Simulation summary

Q: What does PBEsol + defect scattering theory give for off-center substitutional H at the Si site in NiSi2 in Fm-3m, #225 (remark: not checked against measurements; the real crystal may never be dilute in its defects)?
A: The residual resistivity in the dilute limit is 9.99 μΩ cm per at.%.

Task: estimate the transition-state theory on r2SCAN+rVV10 result for RuO4 adsorbed on a full inhibitor layer of butyltrihydroxysilane (bound by Si(nBu)(OH)3 → SiC4H11O3* + H*; 2.8 per nm²), less one molecule per cell, on methylated amorphous SiO2 with 2.8 × 10¹⁴ Si-CH3/cm² and 1.4 × 10¹⁴ OH/cm² (SiOCH model) (1.45 nm² cell, gas at 10 Pa) (remark: not checked against measurements; one patch of a glass that a learned potential made; the slab may have a lower form; with estimated vibrations).
Answer: log10 of the equilibrium fractional coverage by the intact molecule, ignoring reactions (250 °C) -4.2

Task: estimate the r2SCAN + Boltzmann transport with a constant relaxation time result for N5Ta4 in I4/m, #87 (r2SCAN structure) (remark: this method missed its lab check on Hall coefficients for a constant mean free path; so anisotropic that a polycrystal's value can lie far from the mean).
Answer: ordinary weak-field Hall coefficient at 295 K (negative if electron-like) (field along a) -1.34 ×10⁻¹⁰ m³/C, ordinary weak-field Hall coefficient at 295 K (negative if electron-like) (field along c) -8.09 ×10⁻¹⁰ m³/C and ordinary weak-field Hall coefficient at 295 K (negative if electron-like) (averaged over directions) -3.59 ×10⁻¹⁰ m³/C

Task: estimate the DD-PBE0 on r2SCAN geometries result for an extra Ga atom in fluorosilicate glass (SiOF) with 7% F (charge +3, Fermi level at mid-gap, mean over cells' lowest sites) (remark: not checked against measurements; the glass is a bond-switching model).
Answer: solution energy (against a free Ga atom) 2.95 eV